{"compound": "InN", "space_group": "P-6m2", "system": "at p = 3 GPa", "method": "DFT-PBE", "density of electronic states g(E) within roughly 0.2 eV on either side of the Fermi level [states/eV per atom]": 0.167, "average Fermi velocity [10⁵ m/s]": 3.991, "enthalpy relative to the wurtzite phase [meV/atom]": 530.4}